Relaxed structures from a DFT study of an N dangling bond (backed by three Ga) near the interface of HfO2 on GaN(0001)

They can include metastable forms and reference structures, such as a clean host or a free molecule. Learned potentials proposed many of the starting structures, and made any amorphous part.

A reaction's end (Ga75H5Hf36N75O73, charge +1), relaxed in r2SCAN under constraints:
264
Lattice="11.4785 0 0 -0.4415 11.47 0 0.3635 -0.1144 23.3649" pbc="T T T"
N 5.782 3.376 0.045
N 6.723 0.438 0.075
N 8.946 2.601 0.062
N 2.562 3.987 0.098
N 10.98 4.724 0.125
N 4.896 6.387 0.089
N 1.812 7.031 0.086
N 10.233 7.873 0.087
N 0.972 10.253 0.129
N 0.556 1.581 0.167
N 6.967 8.625 0.171
N 4.107 9.472 0.168
N 8.004 5.635 0.265
N 9.305 10.924 0.315
N 3.656 0.955 0.351
Ga 4.372 4.558 0.704
Ga 0.538 8.435 0.706
Ga 8.803 9.077 0.715
Ga 8.479 0.855 0.795
Ga 5.313 1.612 0.844
Ga 2.289 2.154 0.844
Ga 10.74 2.908 0.816
Ga 7.538 3.784 0.782
Ga 1.258 5.266 0.788
Ga 9.83 6.102 0.819
Ga 3.522 7.599 0.807
Ga 5.868 10.117 0.802
Ga 2.695 10.735 0.895
Ga 6.629 6.849 0.962
Ga -0.371 11.39 0.993
N 7.569 3.821 2.746
N 4.436 4.582 2.698
N 1.351 5.332 2.744
N 3.574 7.649 2.736
N 0.495 8.396 2.7
N 8.862 9.138 2.708
N 5.8 9.978 2.747
N 8.458 0.766 2.75
N 5.379 1.555 2.802
N 2.249 2.27 2.81
N 10.666 3.01 2.778
N 9.768 6.103 2.768
N 6.655 6.862 2.848
N 2.697 10.661 2.834
N -0.394 11.419 2.885
Ga 6.693 0.281 3.416
Ga 3.6 1.006 3.394
Ga 8.893 2.54 3.411
Ga 5.789 3.34 3.39
Ga 2.684 4.06 3.386
Ga 11.08 4.808 3.407
Ga 8.014 5.589 3.429
Ga 4.867 6.344 3.405
Ga 1.793 7.118 3.379
Ga 10.207 7.895 3.379
Ga 7.112 8.677 3.406
Ga 4.045 9.422 3.414
Ga 9.292 10.916 3.416
Ga 0.5 1.757 3.458
Ga 0.945 10.137 3.455
N 5.796 3.319 5.346
N 1.808 7.121 5.344
N 10.203 7.889 5.348
N 6.69 0.238 5.36
N 3.591 0.999 5.354
N 0.487 1.765 5.399
N 8.89 2.532 5.372
N 2.696 4.071 5.35
N 11.082 4.823 5.369
N 8.002 5.598 5.376
N 4.893 6.363 5.353
N 7.118 8.656 5.358
N 4.04 9.405 5.361
N 0.933 10.161 5.398
N 9.311 10.928 5.366
Ga 11.52 -0.025 6.005
Ga 8.448 0.742 6.012
Ga 5.361 1.518 5.963
Ga 2.266 2.275 5.98
Ga 10.651 3.047 6.032
Ga 7.564 3.809 5.996
Ga 4.463 4.579 5.983
Ga 1.37 5.338 5.999
Ga 9.77 6.109 6.01
Ga 6.664 6.876 5.998
Ga 3.57 7.632 6.002
Ga 0.482 8.38 6.021
Ga 8.88 9.152 6.022
Ga 5.799 9.926 6.005
Ga 2.711 10.685 5.991
N 5.374 1.498 7.906
N 2.269 2.274 7.929
N 7.575 3.802 7.947
N 4.479 4.577 7.929
N 2.707 10.682 7.942
N 11.523 -0.011 7.958
N 8.456 0.727 7.967
N 10.661 3.051 8.006
N 1.37 5.338 7.97
N 9.765 6.106 7.974
N 6.663 6.879 7.961
N 3.566 7.629 7.962
N 0.474 8.383 7.979
N 8.88 9.158 7.981
N 5.792 9.915 7.952
Ga 3.61 1.006 8.537
Ga 5.796 3.277 8.531
Ga 2.718 4.053 8.543
Ga 6.679 0.222 8.585
Ga 0.522 1.756 8.599
Ga 8.883 2.508 8.582
Ga 11.084 4.85 8.636
Ga 7.99 5.598 8.581
Ga 4.895 6.358 8.593
Ga 1.807 7.123 8.61
Ga 10.183 7.884 8.649
Ga 7.114 8.664 8.635
Ga 4.031 9.414 8.593
Ga 0.93 10.186 8.564
Ga 9.341 10.93 8.641
N 6.688 0.205 10.533
N 3.636 1.013 10.467
N 5.804 3.254 10.461
N 2.754 4.042 10.485
N 7.968 5.589 10.534
N 0.924 10.2 10.504
N 0.555 1.768 10.579
N 8.884 2.485 10.557
N 4.869 6.358 10.563
N 1.785 7.12 10.598
N 10.172 7.882 10.612
N 7.104 8.679 10.592
N 4.017 9.419 10.552
N 9.367 10.934 10.609
N 11.093 4.859 10.653
Ga 2.361 2.272 11.127
Ga 10.662 3.032 11.08
Ga 7.539 3.785 11.05
Ga 4.518 4.53 11.116
Ga 1.455 5.281 11.137
Ga 6.658 6.894 11.143
Ga 0.454 8.452 11.123
Ga 2.696 10.723 11.083
Ga 8.432 0.672 11.163
Ga 5.389 1.494 11.17
Ga 3.555 7.659 11.188
Ga 11.566 -0.019 11.256
Ga 9.69 6.12 11.297
Ga 5.758 9.942 11.264
Ga 8.865 9.161 11.353
O 10.584 2.807 12.94
O 7.504 3.67 12.924
O 4.803 4.218 12.945
H 8.838 9.248 12.905
O 2.493 11.037 12.869
O 5.38 1.267 12.981
O 2.498 2.401 13.029
O 2.052 5.266 12.954
O 6.403 6.887 12.991
O 0.62 8.635 13.003
O 0.32 0.088 13.136
O 8.303 0.61 13.09
O 9.241 6.217 13.077
O 3.383 7.864 13.082
O 5.62 9.927 13.127
Hf 8.8 2.467 13.908
Hf 1.531 7.052 13.89
Hf 0.691 1.937 13.98
Hf 6.441 5.091 14.09
Hf 3.917 0.828 14.173
Hf 5.135 8.031 14.172
Hf 3.342 4.346 14.327
Hf 1.22 10.206 14.332
O 4.702 6.018 14.624
Hf 6.858 11.098 14.601
O 11.439 5.985 14.687
Hf 9.427 6.17 15.008
O 6.799 9.015 14.969
O 8.934 4.093 15.078
O 1.873 0.816 15.157
O 1.478 3.409 15.226
O 3.076 10.444 15.168
O 10.452 1.848 15.389
O 3.979 2.542 15.448
O 2.415 5.922 15.436
O 7.728 1.684 15.508
O 1.442 8.279 15.489
O 5.554 0.384 15.578
O 7.43 6.311 15.567
O 6.047 4.072 15.797
O 11.321 10.167 15.805
O 8.536 10.731 15.856
O 4.296 8.376 16.113
O 9.697 7.94 16.218
Hf 0.701 4.966 16.333
Hf 7.846 8.857 16.616
Hf 10.7 0.179 16.674
Hf 6.015 2.219 16.724
Hf 9.388 3.138 16.922
O 10.007 5.246 16.854
Hf 4.174 10.384 16.858
Hf 2.5 2.227 17.006
Hf 3.001 7.135 17.003
O 6.234 10.163 17.146
Hf -0.005 8.595 17.166
O 4.664 5.861 17.316
O 2.426 4.366 17.385
Hf 6.695 5.443 17.416
O 0.834 1.198 17.54
O 7.547 3.402 17.605
O 11.416 3.616 17.645
O 0.713 6.602 17.555
O 3.522 0.508 17.681
O 6.945 7.493 17.879
O 2.069 8.913 17.861
O 9.814 1.422 18.071
O 4.449 2.838 18.082
O 10.654 10.201 18.214
O 6.036 0.861 18.488
O 8.211 9.597 18.64
Hf 3.823 4.741 18.802
O 8.445 5.751 18.8
Hf 10.437 5.59 18.867
O 4.428 9.804 18.856
O 3.137 6.765 19.095
O 10.32 7.636 19.119
Hf 6.367 10.514 19.142
Hf 11.554 2.243 19.197
O 5.876 4.826 19.236
O 2.248 2.584 19.262
Hf 4.164 1.214 19.576
O 10.071 3.689 19.637
Hf 8.027 7.585 19.62
Hf 2.845 8.941 19.715
Hf 9.648 10.504 19.956
O 8.254 0.146 20.437
O 11.354 0.603 20.382
O 6.473 8.858 20.384
O 2.345 10.741 20.354
O 1.492 5.07 20.549
O 5.564 2.443 20.686
O 1.335 7.862 20.803
O 5.497 -0.047 21.016
O 3.965 4.691 20.973
O 9.038 8.778 21.01
Hf 6.155 4.358 21.135
O 10.139 5.88 21.065
O 6.992 6.396 21.131
O 4.023 7.973 21.199
O 11.198 9.874 21.21
O 2.908 1.501 21.328
O 0.249 2.907 21.271
O 7.945 3.369 21.253
Hf 10.831 7.856 21.31
Hf 2.653 6.442 21.367
Hf 7.131 1.4 21.538
Hf 2.194 3.351 21.469
Hf 1.454 -0.026 21.666
Hf 10.019 3.912 21.674
H 4.923 0.003 21.808
Hf 5.926 7.862 21.976
H 8.265 5.745 22.636
H 4.314 9.677 22.561
H 9.774 10.828 22.669

A reaction's end (Ga75H5Hf36N75O73, charge +1), relaxed in r2SCAN:
264
Lattice="11.4785 0 0 -0.4415 11.47 0 0.3635 -0.1144 23.3649" pbc="T T T"
N 6.702 0.39 0.081
N 8.944 2.557 0.058
N 5.785 3.312 0.068
N 2.566 3.932 0.079
N 10.975 4.688 0.146
N 4.899 6.333 0.092
N 10.241 7.844 0.102
N 0.55 1.512 0.169
N 1.822 6.987 0.191
N 6.99 8.605 0.216
N 4.148 9.316 0.192
N 0.947 10.213 0.192
N 3.646 0.935 0.346
N 8.01 5.603 0.27
N 9.309 10.888 0.332
Ga 4.382 4.516 0.71
Ga 0.533 8.392 0.747
Ga 8.803 9.042 0.737
Ga 8.463 0.808 0.788
Ga 10.718 2.87 0.811
Ga 7.549 3.75 0.773
Ga 1.253 5.205 0.817
Ga 9.832 6.077 0.833
Ga 5.825 10.052 0.845
Ga 2.769 10.549 0.786
Ga 5.376 1.578 0.883
Ga 2.229 2.161 0.888
Ga 6.63 6.823 0.946
Ga 3.566 7.572 0.896
Ga -0.378 11.333 1.044
N 7.572 3.784 2.746
N 4.44 4.54 2.707
N 0.503 8.357 2.734
N 8.875 9.106 2.732
N 8.457 0.733 2.753
N 5.365 1.508 2.807
N 2.256 2.224 2.817
N 10.672 2.97 2.777
N 1.354 5.278 2.767
N 9.774 6.072 2.782
N 6.659 6.824 2.847
N 3.577 7.59 2.817
N 5.815 9.946 2.796
N 2.721 10.635 2.768
N -0.392 11.389 2.922
Ga 6.702 0.243 3.433
Ga 3.598 0.948 3.415
Ga 8.895 2.505 3.412
Ga 5.794 3.304 3.393
Ga 2.696 4.024 3.406
Ga 11.078 4.769 3.417
Ga 8.016 5.557 3.43
Ga 4.884 6.3 3.43
Ga 1.794 7.07 3.406
Ga 10.213 7.864 3.401
Ga 7.121 8.636 3.415
Ga 4.051 9.389 3.416
Ga 0.973 10.108 3.444
Ga 9.288 10.883 3.435
Ga 0.495 1.725 3.477
N 5.802 3.288 5.346
N 6.697 0.218 5.373
N 3.595 0.968 5.361
N 0.494 1.742 5.411
N 8.897 2.506 5.374
N 2.703 4.039 5.362
N 11.087 4.794 5.378
N 8.008 5.571 5.38
N 4.905 6.33 5.374
N 1.809 7.088 5.367
N 10.21 7.864 5.365
N 7.125 8.627 5.37
N 4.041 9.382 5.369
N 0.949 10.136 5.393
N 9.316 10.904 5.381
Ga 8.456 0.72 6.022
Ga 5.367 1.492 5.971
Ga 2.273 2.247 5.992
Ga 10.655 3.022 6.041
Ga 7.571 3.784 5.997
Ga 4.473 4.55 5.994
Ga 1.373 5.309 6.011
Ga 9.775 6.083 6.016
Ga 6.674 6.849 6.008
Ga 3.577 7.605 6.003
Ga 0.489 8.358 6.027
Ga 8.885 9.127 6.031
Ga 5.804 9.9 6.005
Ga 2.718 10.655 6.006
Ga 11.088 11.416 6.005
N 5.38 1.482 7.91
N 2.278 2.255 7.936
N 7.582 3.787 7.949
N 4.486 4.558 7.936
N 11.533 -0.028 7.957
N 8.465 0.713 7.974
N 10.669 3.035 8.012
N 1.377 5.321 7.98
N 9.771 6.091 7.979
N 6.671 6.863 7.968
N 3.573 7.613 7.965
N 0.481 8.37 7.986
N 8.89 9.143 7.986
N 5.8 9.901 7.953
N 2.714 10.666 7.952
Ga 3.62 0.989 8.546
Ga 5.804 3.26 8.535
Ga 2.725 4.036 8.547
Ga 6.687 0.207 8.585
Ga 0.53 1.738 8.601
Ga 8.89 2.495 8.586
Ga 11.089 4.837 8.641
Ga 7.997 5.584 8.584
Ga 4.901 6.344 8.593
Ga 1.814 7.11 8.613
Ga 7.123 8.652 8.632
Ga 4.04 9.397 8.595
Ga 0.938 10.172 8.57
Ga 9.352 10.915 8.643
Ga 10.19 7.869 8.654
N 6.701 0.201 10.531
N 3.649 1.004 10.474
N 5.812 3.246 10.462
N 2.761 4.033 10.484
N 7.972 5.587 10.535
N 0.935 10.196 10.507
N 0.566 1.76 10.578
N 8.894 2.484 10.559
N 4.875 6.354 10.562
N 1.791 7.116 10.602
N 10.177 7.877 10.616
N 7.116 8.679 10.584
N 4.028 9.412 10.551
N 9.38 10.928 10.609
N 11.097 4.858 10.654
Ga 7.545 3.783 11.046
Ga 2.372 2.264 11.128
Ga 10.676 3.029 11.07
Ga 4.525 4.526 11.108
Ga 1.461 5.274 11.13
Ga 6.663 6.898 11.133
Ga 0.458 8.451 11.122
Ga 2.707 10.713 11.086
Ga 8.447 0.669 11.157
Ga 5.402 1.487 11.174
Ga 3.562 7.655 11.191
Ga 11.577 -0.023 11.261
Ga 9.691 6.117 11.307
Ga 5.771 9.938 11.251
Ga 8.872 9.158 11.354
O 10.614 2.825 12.928
O 7.515 3.697 12.918
O 4.817 4.238 12.935
O 2.059 5.269 12.94
H 8.834 9.256 12.906
O 2.51 11.032 12.873
O 5.408 1.265 12.986
O 2.52 2.398 13.026
O 6.408 6.945 12.98
O 0.609 8.65 13.001
O 0.337 0.094 13.137
O 8.333 0.63 13.077
O 9.22 6.24 13.081
O 3.38 7.893 13.079
O 5.641 9.94 13.114
Hf 8.826 2.502 13.882
Hf 1.522 7.059 13.86
Hf 0.706 1.946 13.978
Hf 6.45 5.141 14.061
Hf 3.928 0.83 14.168
Hf 5.141 8.075 14.165
Hf 3.357 4.362 14.315
Hf 1.233 10.211 14.339
O 4.698 6.062 14.596
Hf 6.87 11.125 14.575
O 11.429 6.012 14.68
Hf 9.419 6.214 15.017
O 6.792 9.067 15.002
O 8.987 4.119 15.054
O 1.883 0.832 15.165
O 1.491 3.424 15.213
O 3.08 10.472 15.189
O 10.472 1.861 15.377
O 3.999 2.553 15.429
O 2.405 5.923 15.395
O 7.749 1.728 15.473
O 1.471 8.286 15.469
O 5.579 0.385 15.559
O 7.425 6.342 15.56
O 6.056 4.121 15.74
O 11.325 10.18 15.802
O 8.52 10.783 15.895
O 4.306 8.419 16.111
O 9.675 7.975 16.238
Hf 0.692 4.982 16.322
Hf 6.044 2.265 16.627
Hf 10.714 0.204 16.671
Hf 7.822 8.916 16.673
Hf 9.394 3.172 16.902
O 9.979 5.276 16.867
Hf 2.996 7.159 16.912
Hf 4.175 10.418 16.891
Hf 2.52 2.267 16.991
Hf -0.019 8.611 17.176
O 6.188 10.15 17.229
O 4.667 5.876 17.267
O 2.432 4.392 17.351
Hf 6.688 5.488 17.409
O 0.698 6.622 17.52
O 0.872 1.232 17.562
O 7.558 3.481 17.567
O 11.413 3.634 17.629
O 3.563 0.593 17.695
O 6.935 7.524 17.906
O 2.034 8.947 17.856
O 4.524 2.947 18.022
O 9.84 1.461 18.066
O 10.635 10.228 18.201
O 6.138 0.974 18.331
O 8.194 9.632 18.696
Hf 3.822 4.794 18.79
O 8.435 5.812 18.848
Hf 10.403 5.636 18.873
O 4.337 9.904 18.924
O 3.096 6.779 18.972
O 10.375 7.673 19.14
Hf 11.553 2.264 19.19
Hf 6.35 10.607 19.221
O 2.319 2.739 19.287
O 5.872 4.95 19.256
Hf 4.423 1.392 19.484
O 10.094 3.713 19.646
Hf 7.958 7.634 19.696
Hf 2.871 8.746 19.677
Hf 9.651 10.516 19.963
O 11.414 0.592 20.35
O 8.333 0.214 20.464
O 6.428 8.944 20.45
O 5.576 2.613 20.664
O 1.474 5.069 20.662
O 5.647 0.156 20.751
O 1.362 7.79 20.848
O 3.957 4.726 20.969
O 9.058 8.805 21.034
O 2.576 10.334 20.983
O 10.143 5.889 21.082
O 4.041 7.769 21.101
H 3.453 10.736 21.142
O 2.896 1.336 21.216
Hf 6.183 4.517 21.158
O 6.971 6.505 21.188
O 11.26 9.862 21.17
O 0.278 2.878 21.274
O 7.946 3.472 21.286
Hf 10.849 7.849 21.316
Hf 2.228 3.313 21.372
Hf 7.081 1.407 21.535
Hf 2.647 6.387 21.544
Hf 1.404 -0.026 21.749
Hf 10.02 3.919 21.672
Hf 5.804 8.014 22.067
H 8.282 5.733 22.644
H 3.995 0.916 22.693
H 9.769 10.78 22.684

A reaction's end (Ga75H5Hf36N75O73, charge +1), relaxed in r2SCAN:
264
Lattice="11.4785 0 0 -0.4415 11.47 0 0.3635 -0.1144 23.3649" pbc="T T T"
N 6.704 0.429 0.067
N 8.942 2.611 0.086
N 5.766 3.408 0.064
N 2.555 3.999 0.094
N 10.963 4.731 0.139
N 4.884 6.401 0.1
N 1.814 7.041 0.099
N 10.235 7.877 0.087
N 0.97 10.273 0.127
N 0.556 1.6 0.185
N 6.953 8.631 0.159
N 7.994 5.649 0.271
N 4.039 9.451 0.252
N 9.299 10.934 0.3
N 3.641 1.02 0.382
Ga 4.356 4.583 0.711
Ga 0.537 8.439 0.702
Ga 8.8 9.083 0.694
Ga 8.472 0.863 0.785
Ga 10.722 2.925 0.826
Ga 7.537 3.799 0.781
Ga 1.243 5.279 0.776
Ga 9.821 6.111 0.823
Ga 3.518 7.592 0.846
Ga 5.839 10.104 0.787
Ga 5.378 1.658 0.853
Ga 2.216 2.248 0.903
Ga 2.67 10.719 0.909
Ga 6.614 6.855 0.963
Ga -0.38 11.407 0.981
N 8.444 0.773 2.742
N 7.558 3.829 2.748
N 4.425 4.594 2.708
N 1.341 5.34 2.744
N 0.493 8.412 2.699
N 8.853 9.147 2.695
N 5.786 9.983 2.736
N 5.36 1.56 2.787
N 2.246 2.282 2.835
N 10.66 3.018 2.79
N 9.76 6.114 2.773
N 6.646 6.87 2.849
N 3.562 7.651 2.771
N 2.694 10.701 2.827
N 11.075 11.429 2.878
Ga 6.684 0.282 3.409
Ga 3.594 1.026 3.433
Ga 8.884 2.547 3.409
Ga 5.78 3.354 3.391
Ga 2.676 4.085 3.403
Ga 11.071 4.818 3.41
Ga 8.007 5.599 3.43
Ga 4.862 6.353 3.421
Ga 1.779 7.124 3.388
Ga 10.199 7.907 3.374
Ga 7.105 8.685 3.399
Ga 4.035 9.432 3.415
Ga 9.281 10.922 3.407
Ga 0.483 1.762 3.469
Ga 0.934 10.152 3.453
N 5.79 3.323 5.343
N 1.799 7.127 5.35
N 10.198 7.898 5.343
N 6.683 0.245 5.351
N 3.588 1.009 5.37
N 0.482 1.771 5.404
N 8.884 2.537 5.369
N 2.69 4.08 5.359
N 11.078 4.83 5.37
N 7.997 5.605 5.376
N 4.89 6.369 5.362
N 7.112 8.664 5.351
N 4.031 9.416 5.358
N 0.931 10.17 5.392
N 9.306 10.935 5.359
Ga 11.513 -0.02 6.005
Ga 8.444 0.747 6.008
Ga 5.362 1.525 5.971
Ga 2.258 2.286 5.99
Ga 10.644 3.054 6.032
Ga 7.56 3.816 5.994
Ga 4.46 4.585 5.988
Ga 1.362 5.346 6.007
Ga 9.766 6.117 6.008
Ga 6.661 6.884 6
Ga 3.564 7.638 6.002
Ga 0.475 8.388 6.019
Ga 8.874 9.159 6.018
Ga 5.794 9.933 6.002
Ga 2.705 10.69 5.999
N 5.375 1.502 7.906
N 2.268 2.279 7.931
N 7.574 3.806 7.943
N 4.478 4.58 7.93
N 5.791 9.919 7.946
N 2.705 10.685 7.943
N 11.522 -0.008 7.953
N 8.454 0.73 7.96
N 10.66 3.055 8.003
N 1.369 5.341 7.972
N 9.765 6.11 7.97
N 6.663 6.884 7.96
N 3.565 7.633 7.959
N 0.473 8.388 7.975
N 8.878 9.162 7.974
Ga 3.61 1.01 8.538
Ga 5.796 3.281 8.532
Ga 2.718 4.057 8.547
Ga 6.679 0.224 8.584
Ga 0.521 1.759 8.599
Ga 8.882 2.511 8.58
Ga 11.083 4.854 8.637
Ga 7.99 5.602 8.577
Ga 4.894 6.362 8.592
Ga 1.806 7.127 8.61
Ga 10.181 7.889 8.645
Ga 7.114 8.669 8.633
Ga 4.032 9.417 8.592
Ga 0.928 10.189 8.564
Ga 9.34 10.933 8.637
N 6.69 0.205 10.528
N 3.639 1.014 10.462
N 5.807 3.257 10.457
N 2.758 4.041 10.483
N 7.97 5.59 10.527
N 4.02 9.419 10.546
N 0.926 10.2 10.499
N 0.559 1.767 10.573
N 8.888 2.485 10.552
N 11.097 4.859 10.649
N 4.872 6.359 10.559
N 1.789 7.119 10.594
N 10.175 7.884 10.604
N 7.106 8.681 10.587
N 9.37 10.934 10.601
Ga 7.542 3.786 11.044
Ga 2.365 2.272 11.128
Ga 10.667 3.032 11.077
Ga 4.521 4.531 11.118
Ga 1.46 5.279 11.137
Ga 6.661 6.895 11.139
Ga 0.457 8.451 11.119
Ga 2.699 10.722 11.075
Ga 8.435 0.67 11.157
Ga 5.392 1.497 11.165
Ga 3.558 7.659 11.184
Ga 11.569 -0.019 11.252
Ga 9.694 6.121 11.288
Ga 8.868 9.162 11.348
Ga 5.76 9.944 11.263
O 10.6 2.8 12.931
O 7.511 3.665 12.913
O 4.812 4.214 12.942
O 2.07 5.259 12.948
H 8.845 9.249 12.899
O 2.503 11.032 12.859
O 5.381 1.274 12.971
O 2.51 2.396 13.026
O 6.407 6.882 12.983
O 0.626 8.625 12.993
O 0.331 0.083 13.126
O 8.313 0.6 13.078
O 9.248 6.221 13.064
O 3.39 7.862 13.074
O 5.624 9.928 13.123
Hf 8.81 2.46 13.889
Hf 1.544 7.044 13.881
Hf 0.705 1.928 13.981
Hf 6.456 5.088 14.085
Hf 3.929 0.813 14.168
Hf 5.139 8.022 14.17
Hf 3.357 4.334 14.331
Hf 1.231 10.196 14.32
O 4.713 6.015 14.62
Hf 6.877 11.078 14.594
O 11.454 5.971 14.671
O 6.821 8.995 14.942
Hf 9.444 6.168 14.995
O 8.946 4.09 15.054
O 1.89 0.802 15.152
O 1.494 3.399 15.217
O 3.087 10.425 15.157
O 10.465 1.838 15.372
O 2.428 5.917 15.423
O 7.739 1.679 15.486
O 3.995 2.521 15.455
O 1.444 8.274 15.475
O 5.569 0.359 15.552
O 7.448 6.312 15.56
O 6.05 4.079 15.784
O 11.328 10.162 15.78
O 8.55 10.716 15.853
O 4.303 8.347 16.111
O 9.722 7.93 16.205
Hf 0.716 4.951 16.318
Hf 7.854 8.825 16.602
Hf 10.714 0.17 16.663
Hf 6.029 2.196 16.692
O 10.018 5.249 16.832
Hf 4.195 10.355 16.842
Hf 9.396 3.132 16.895
Hf 2.537 2.202 17.037
Hf 3.018 7.09 17.017
Hf 0.024 8.582 17.136
O 6.245 10.115 17.126
O 4.686 5.848 17.328
O 2.461 4.358 17.358
Hf 6.715 5.427 17.406
O 0.851 1.207 17.54
O 0.747 6.586 17.538
O 7.564 3.405 17.574
O 11.406 3.629 17.645
O 3.548 0.478 17.704
O 6.963 7.469 17.874
O 2.112 8.884 17.852
O 9.817 1.422 18.037
O 4.433 2.782 18.106
O 10.703 10.188 18.186
O 6.139 0.882 18.352
O 8.265 9.55 18.619
Hf 3.867 4.68 18.793
Hf 10.446 5.566 18.847
O 8.462 5.731 18.777
O 4.445 9.85 18.855
O 3.142 6.722 19.124
O 10.363 7.614 19.116
Hf 6.428 10.518 19.129
Hf 11.538 2.244 19.19
O 5.902 4.781 19.232
O 2.127 2.733 19.318
Hf 4.345 1.038 19.61
O 10.071 3.689 19.641
Hf 8.06 7.559 19.61
Hf 2.886 8.913 19.707
Hf 9.696 10.448 19.933
O 11.416 0.556 20.328
O 6.507 8.829 20.35
O 8.395 0.111 20.408
O 2.389 10.706 20.377
O 5.747 -0.029 20.746
O 5.555 2.423 20.693
O 1.369 5.127 20.73
O 1.374 7.883 20.813
O 3.926 4.674 20.944
O 9.068 8.736 21.009
Hf 6.181 4.295 21.134
O 10.079 5.876 21.062
O 6.996 6.363 21.123
O 7.95 3.331 21.249
O 4.052 7.994 21.218
O 11.217 9.838 21.223
O 2.961 1.471 21.322
O 11.686 2.852 21.293
Hf 10.864 7.807 21.3
Hf 2.151 3.337 21.409
Hf 2.674 6.427 21.38
Hf 7.126 1.264 21.464
Hf 1.452 -0.056 21.616
Hf 10 3.905 21.67
Hf 5.958 7.837 21.94
H 8.265 5.755 22.64
H 4.164 9.453 22.629
H 3.935 0.979 22.726
H 9.762 10.843 22.653
